Simulation summary

| Formula | Symmetry | Case | observed | Method | Remark | Result |
|---|---|---|---|---|---|---|
| TaVW | P4/nmm | (101) surface | - | r2SCAN | - | vacuum work function 4.21 eV |
| Au3InSb2 | Cmcm | - | - | r²SCAN+rVV10 | - | theoretical density 11.46 g/cm^3; E_compound − E_competing phases 36 meV/atom; atomisation energy per atom 3.36 eV per atom; total DOS at the Fermi energy 0.33 per eV per atom |
| MnFe3O5 | Cmcm | (012) surface | - | r²SCAN+U+rVV10 | - | surface energy γ 1.27 J/m² |
| CaPbTe2 | P4/mmm | - | - | r²SCAN+rVV10 | - | shear elastic modulus 26 GPa; modulus of elasticity in tension 64 GPa |
| Co | Fm-3m | - | mean surface energy = 2.282 J/m² (high temperature, near melting point) | r²SCAN+rVV10 | - | crystal elongation from the Wulff construction 1; flatness of the equilibrium crystal habit 1; percentage area of the main crystallographic form in the equilibrium habit 44 %; Wulff-shape surface energy Σγ_hkl A_hkl/ΣA_hkl 2.855 J/m²; E_form (5 nm NP) 0.241 eV per atom; degree of sphericity of the equilibrium crystal habit 0.95 |
| PbCuAsS3 | Pmn21 | - | - | r²SCAN+rVV10 | - | formation energy per atom -0.40 eV per atom |
| Bi3RuO7 | C2221 | - | - | r2SCAN | - | theoretical density 8.90 g/cm^3; E_compound − E_competing phases 14 meV/atom; atomisation energy per atom 4.24 eV per atom |
| V2AlN | P63/mmc | neutral Al vacancy (Vac_{Al}) | - | r2SCAN | - | change in net spin moment caused by a single vacancy 0.02 μ_B |
| TaW | Fd-3m | Mg interstitial defect (Mg_{i}) | - | r2SCAN | - | volume occupied by a single inserted Mg atom 24.9 Å^3; total magnetic moment of the cell with one extra Mg atom relative to the pristine cell 0.00 μ_B |
| Ni6CuAl | P4/mmm | (112) surface plane | - | RPBE | on (112), next to Ni | RPBE activation energy for H2* dissociation 0.08 eV; transition-state energy ETS for dissociative adsorption of H2 with the RPBE functional -0.03 eV |
| Ga7Sn8OsF40 | P-1 | - | - | r2SCAN | - | formation energy per atom -2.58 eV per atom |
| Sc2CuSi2 | P4/mbm | - | - | r2SCAN | - | bulk modulus B 109 GPa |
| Ag2SnSeS2 | Imm2 | - | - | HSE06 | - | calculated energy band gap 0.53 eV |
| B2 TmCd | - | - | - | derived from r²SCAN, and from the RPA on the lowest face (on RPBE's orbitals, with r²SCAN's relaxation) | - | product of shear modulus and interatomic spacing divided by the surface energy in the random phase approximation 7.68 |
| La4O4Se3 | Amm2 | - | - | r2SCAN | - | electron density-of-states effective mass 0.80 m₀; density of states effective mass of holes mdh 3.55 m₀; smallest vertical gap to the next band up among states near the conduction band edge 1.24 eV; electron effective mass in the lightest direction 0.10 m₀; heaviest principal electron mass 3.30 m₀; absolute CBM offset between spin channels 0.00 eV |
| AgCdInS3 | P21 | - | - | HSE06 | - | calculated minimum direct band gap 1.73 eV |
| BaZn(CO3)2 | R3 | neutral O vacancy (V_{O}) | - | r2SCAN | - | change in net spin moment caused by a single vacancy 0.00 μ_B |
| WRu3Si2 | P21/m | - | - | r2SCAN | - | shear elastic modulus 104 GPa; modulus of elasticity in tension 277 GPa |
| Sr5Bi3O12 | P-1 | - | - | r2SCAN | - | formation energy per atom -2.15 eV per atom |
| La3B2N4 | Immm | - | - | r2SCAN | - | shear elastic modulus 79 GPa; modulus of elasticity in tension 200 GPa |
| Fe5Ni6Ga | Immm | (011) surface plane | - | r2SCAN | - | vacuum work function 4.42 eV |
| BaPdTl3 | I4mm | (112) surface plane | - | r2SCAN | - | H adsorption energy (r2SCAN) -0.08 eV |
| SbC2N2H5F6 | P21/c | - | - | HSE06 | - | calculated energy band gap 7.01 eV |
| Ti2PtN | Cmcm | - | - | r2SCAN | - | theoretical density 10.02 g/cm^3; E_compound − E_competing phases 22 meV/atom; atomisation energy per atom 6.41 eV per atom; total DOS at the Fermi energy 0.46 per eV per atom |